{"compound": "MoSi2", "space_group": "I4/mmm", "system": "C11b crystal, shear plane (001), shear direction [110], cell otherwise free to relax", "method": "RPBE", "Cauchy shear stress at 21% shear strain [GPa]": 31.1, "Cauchy shear stress at 24.5% shear strain [GPa]": 32.1, "Cauchy shear stress at 26.2% shear strain [GPa]": 31.8, "Cauchy shear stress at 28% shear strain [GPa]": 30.4}
{"compound": "bare (0001)-oriented Ru", "system": "band of the Mo-O stretch of O bonded to Mo and Ru (one mode per cell) at the reacting site after the step MoO2Cl2 → MoOCl2* + O*, supercell cross-section 1.0 nm²", "method": "rev-vdW-DF2", "remark": "the product may have lower forms", "bond length averaged over the stretching bonds [angstrom]": 1.767}
{"compound": "interstitial molecular O2 in amorphous InGaZnO4", "system": "mean over sites next to voids", "method": "HISS", "remark": "a learned potential made the glass; not checked against measurements, and a related check on crystals missed", "(0/-2) defect level below the bottom of the conduction band [eV]": 1.04, "(0/-1) defect level below the bottom of the conduction band [eV]": 1.24, "(-1/-2) defect level below the bottom of the conduction band [eV]": 0.82}
{"compound": "dried amorphous SiO2, with strained, exposed Si and 1.4 free OH per nm²", "system": "Si atom (in SiH3; bonded to 3 H, and to O of the surface) of reacted SiH4 (split into SiH3 (on O) and H (on Si)), coverage 0.69 per nm²", "method": "HSE06 ΔSCF on r²SCAN+rVV10 geometries", "remark": "not checked against measurements; one small patch, and a learned potential made the glass; the surface is metastable, as it has a lower form; other products may be lower", "silicon 2p3/2 core-electron binding energy shift (ΔCEBE) from Si bonded to 4 H in gaseous SiH4 [eV]": 0.65}
{"compound": "H-terminated Si(100)-(2×1) (one H per dimer atom)", "system": "band of the bend of SiH bonded to three Si (2 modes per cell) at the reacting site after the step Si-H* + MoO2Cl2 → Si-MoO2Cl* + HCl, supercell cross-section 1.2 nm²", "method": "r²SCAN+rVV10", "remark": "the product may have lower forms", "intensity-weighted centroid of the harmonic frequencies [1/cm]": 617, "harmonic wavenumber ν̃ of the deuterated analogue (D instead of H) [1/cm]": 456}
{"compound": "free-standing (101) slab of polar orthorhombic (Pca21) HfO2 with 8 cation layers", "system": "polar axis: c, cell area: 36 Å², adsorbed H2O: 3 per face, H⁺ moved from positive to negative face: 1", "method": "one-shot HSE06 on r²SCAN+rVV10 orbitals and geometries", "remark": "not checked against measurements; some molecules are loosely bound and turn easily; sensitive to the arrangement of H", "ionization potential change ΔI compared with the bare slab (bulk valence band top to vacuum level, both faces averaged) [eV]": -0.41}
{"compound": "amorphous Si3N4 with 4.3×10¹⁴ cm⁻² NH2 and 4.3×10¹⁴ cm⁻² NH", "system": "reaction [C4H11N]* + HfCl4 → [C4H11N]·HfCl4* at a full inhibitor layer of butylamine (bound by BuNH2 → C4H11N*; 1.7 per nm²), simulation cell cross-section 1.16 nm²", "method": "ωB97M-V//r²SCAN+rVV10", "remark": "not checked against measurements; its edge-sharing tetrahedra may be unusually reactive; one patch of a glass that a learned potential made; the reference layer relaxed to a lower form; the slab has a lower form", "energy change of reaction from isolated reactants to adsorbed products [eV]": -1.75}
{"compound": "BH adsorbed on Mo(110) precovered with 8.0 O per nm²", "system": "1.12 nm² cell", "method": "optB88-vdW//rev-vdW-DF2", "remark": "the same calculation in rev-vdW-DF2 missed its lab check on clean surfaces", "ΔEf [BH3(g)/H2(g) reference] [eV]": -1.06, "change in adsorption energy relative to the clean surface (positive = weaker binding) [eV]": 0.46}